DFT results

r²SCAN+D4 gives C2H3N2Br2 [P-1] an E_form of 0.1 eV/atom.
PBE gives LiIr2Al [Fm-3m] an E_form of -0.5 eV/atom.
r²SCAN+rVV10 gives OsTa3Se2 [P4mm] an E_form of -0.4 eV/atom.
r²SCAN+rVV10 predicts that HgIBr (mercury(II) bromide iodide) [P213] has an E_form of -0.4 eV/atom.
r²SCAN+rVV10 gives Ni4SiSe [I4/mmm] an E_form of -0.4 eV/atom.
PBE gives the potassium gold selenide KAuSe2 [P4/mbm] an E_form of -0.6 eV/atom.
r2SCAN gives VO (vanadium monoxide) [C2/m] an E_form of -2.2 eV/atom. Experimentally, VO (Fm-3m) has a formation enthalpy of -426.38 kJ/mol, or -2.2096 eV/atom.
HSE06+D3 predicts that Cu2Hg2Se2IBr [Pmma] has an E_form of -0.3 eV/atom.
PBE gives PrCrGe3 [P63/mmc] an E_form of -0.4 eV/atom.
PBEsol gives CoPSe (cobalt phosphoselenide) [Fdd2] an E_form of -0.6 eV/atom.
HSEsol gives Tl3BO3 [P63/m] an E_form of -1.3 eV/atom.
r²SCAN+D4 predicts that BPH3F5 [P1] has an E_form of -1.9 eV/atom.
r2SCAN gives VF4 (vanadium tetrafluoride) [P21/c] an E_form of -3.1 eV/atom. In the lab, VF4 (P21/c) shows a formation enthalpy of -321 kcal/mol, or -2.78 eV/atom (298 K).
r2SCAN gives Mn4PtAu intermetallic [P4/mmm] an E_form of -0.4 eV/atom.
PBEsol gives the sodium rhodium selenide NaRhSe2 [P-3m1] an E_form of -0.7 eV/atom.
r2SCAN predicts that Li2Mn2OTe2 [Cmcm] has an E_form of -1.2 eV/atom.
PBE gives Mg2MoO4Cl2 [Amm2] an E_form of -2.2 eV/atom.
PBE gives the strontium copper aluminum silicide SrCuAl2Si [I4mm] an E_form of -0.4 eV/atom.
r²SCAN+U gives the thallium manganese palladium fluoride Tl2MnPdF6 [Fm-3m] an E_form of -2.1 eV/atom.
r2SCAN gives the sodium lithium barium fluoride NaLiBa2F6 [P4/mbm] an E_form of -3.7 eV/atom.
r2SCAN gives Co2MnIn intermetallic [Fm-3m] an E_form of 0.0 eV/atom.
r2SCAN gives the lithium erbium sulfide LiErS2 [R-3m] an E_form of -2.1 eV/atom.
r2SCAN gives Ba2TaMoO6 [R-3m] an E_form of -3.0 eV/atom.
r2SCAN gives the calcium gold silicide CaAuSi [P-6m2] (no spin) an E_form of -0.7 eV/atom.
r2SCAN gives the yttrium zirconium germanide YZrGe [I4/mmm] an E_form of -0.8 eV/atom.
r²SCAN+U+rVV10 gives the manganese niobium iodide MnNbI6 [P312] an E_form of -0.6 eV/atom.
PBE gives Cu2SiTe3 [Cc] an E_form of -0.1 eV/atom.
r2SCAN predicts that CeAsSe [P4/nmm] has an E_form of -1.7 eV/atom.
HSE06+D3 gives the lanthanum cadmium selenide La2CdSe4 [I-42d] an E_form of -1.8 eV/atom.
PBE predicts that Al2Ta4O13 [C2/m] has an E_form of -2.9 eV/atom.
r²SCAN+rVV10 gives scheelite gadolinium niobate an E_form of -3.5 eV/atom.
r2SCAN gives the barium yttrium indium oxide Ba2YInO5 [Ima2] an E_form of -2.9 eV/atom.